DFT results

Q: What does r²SCAN+rVV10 with HSE06 band edges give for Au(111) (Fm-3m)/LaAlO3(11-20) (R-3c) (remark: this method failed a lab check: a barrier's change between two metals on one substrate)?
A: The electron Schottky barrier is 2.04 eV and the hole Schottky barrier is 3.21 eV.

Q: What does r²SCAN+rVV10 with HSE06 band edges give for an Au(111) coating on Bi2O3(010)?
A: The electron Schottky barrier is 1.71 eV.

Task: estimate the r²SCAN+rVV10 with HSE06 band edges result for monolayer GaS on Pt3Sn(111) (remark: this method failed a lab check: a barrier's change between two contacts, against spectra).
Answer: electron Schottky barrier 1.24 eV and hole Schottky barrier 2.03 eV

Task: estimate the r²SCAN with HSE06 band edges result for Sr5Ge3 on Si(100).
Answer: electron Schottky barrier 0.161 eV and hole Schottky barrier 0.958 eV

Q: What does r²SCAN+rVV10 with HSE06 band edges give for Na(100) (Im-3m)/BeO(10-10) (P63mc) (remark: this method failed a lab check: a barrier's change between two metals on one substrate)?
A: The electron Schottky barrier is 3.57 eV and the hole Schottky barrier is 6.02 eV.

Task: estimate the r²SCAN+rVV10 with HSE06 band edges result for the ZrS2 monolayer/Cr(110) interface (remark: the sheet didn't stay whole; this method failed a lab check: a barrier's change between two contacts, against spectra).
Answer: electron Schottky barrier 0.669 eV and hole Schottky barrier 1.32 eV

In experiments on RhSi on Si, the Schottky barrier for electrons is 0.74 eV (reacted at 536 C) and the Schottky barrier for holes is 0.34 eV (p-type).
Task: estimate the r²SCAN with HSE06 band edges result for RhSi on Si(111) (remark: this method failed a lab check: a barrier's change between two contacts on one III–V crystal; this method failed a lab check: a barrier's change between two nitrides or other such compounds on Si or Ge).
Answer: electron Schottky barrier 0.589 eV and hole Schottky barrier 0.530 eV

Q: What does r²SCAN+rVV10 with HSE06 band edges give for an In(101) coating on corundum-type Ga2O3(0001)?
A: The electron Schottky barrier is 1.47 eV.